{"compound": "Al4Cu3Ru", "space_group": "P4/mmm", "method": "r2SCAN+D3(BJ)-ATM", "electronic density of states near the Fermi level (within about 0.4 eV) [states/eV per atom]": 0.325}
{"compound": "Cl2Cu3Se2", "space_group": "I213", "method": "MACE-MPA-0 (machine-learned potential)", "ΔH_f [eV/atom]": -0.26}
{"compound": "CLiNS", "space_group": "Pnma", "system": "neutral S-site vacancy, relative to the pure elements, supercell of 32 atoms", "method": "r²SCAN", "defect formation enthalpy ΔH_f [eV]": 1.33}
{"compound": "AlCuRhSc (110)", "space_group": "F-43m", "system": "slab thickness = 6.5 Å", "method": "HSE", "E_vac − E_F [eV]": 4.03}
{"compound": "Ag5Al4Ni3Ti4", "space_group": "P-43m", "method": "HSE", "theoretical band-gap energy [eV]": 0.00}
{"compound": "PtSn4-type IrSn4 (010)", "system": "slab thickness = 5.7 Å", "method": "GGA-PBEsol", "E_surf [J m-2]": 0.62}
{"compound": "AgAu6Ni2PdSr2", "space_group": "C2", "method": "r²SCAN", "ρ [g/cc]": 11.96, "mean nearest-neighbor separation [Å]": 2.766, "a-axis length [Å]": 5.347, "b lattice parameter [Å]": 9.752, "c [Å]": 8.990, "lattice angle β of the conventional cell [°]": 90.02}
{"compound": "CoGa2Ir", "space_group": "P4/mmm", "system": "Al atom occupying a Co lattice site, 1 of 8 replaced", "method": "GGA-PBEsol", "a-axis length [Å]": 2.968, "c [Å]": 5.848, "average distance from the dopant site to its 8 nearest neighbors [Å]": 2.600, "change in average atomic volume [%]": 1.926}
{"compound": "Co3U", "space_group": "C2/m", "system": "Fe atom occupying a Co lattice site (site 1 of 3), 1 of 27 replaced", "method": "r²SCAN", "electronic density of states near the Fermi level (within about 0.4 eV) [states/eV per atom]": 1.458}
{"compound": "CuIrRhSi", "space_group": "F-43m", "system": "neutral Si-site vacancy, supercell of 32 atoms", "method": "SCAN+rVV10", "remark": "doubtful: the average over energy may be far from the value at the Fermi level itself, and can even change the other way", "electronic density of states near the Fermi level (within about 0.4 eV) [states/eV per atom]": 0.700}
{"compound": "AsCoNb4", "space_group": "P4/mcc", "method": "r²SCAN", "ΔH_f [eV/atom]": -0.32}
{"compound": "Cu2GaAsSe4", "space_group": "I-42m", "system": "(100) surface, 5.7 Å film", "method": "HSE", "theoretical band-gap energy [eV]": 0.53}
{"compound": "TaSnSSe3", "space_group": "P3m1", "system": "Cl substituting for S, 1 in 4", "method": "r2SCAN+D3(BJ)", "a-axis length [Å]": 3.662, "c [Å]": 12.31, "average distance from the dopant site to its 3 nearest neighbors [Å]": 2.784, "change in average atomic volume [%]": 1.784}
{"compound": "PoRa", "space_group": "Fm-3m", "method": "HSE", "a-axis length [Å]": 7.375, "ρ [g/cc]": 7.202, "mean nearest-neighbor separation [Å]": 3.688, "smallest interatomic separation [Å]": 3.688}
{"compound": "TaSn4Se10", "space_group": "P-3m1", "system": "Bi substituting for Sn (site 2 of 2), 1 in 12", "method": "rVV10", "electronic density of states near the Fermi level (within about 0.4 eV) [states/eV per atom]": 0.339}
{"compound": "Ag2Bi2O2SSe", "space_group": "P4mm", "system": "Cl substituting for S, 1 in 4", "method": "HSE06+D3(BJ)", "theoretical largest energy gap near the Fermi level [eV]": 1.068, "theoretical HOMO-LUMO gap [eV]": 0.000}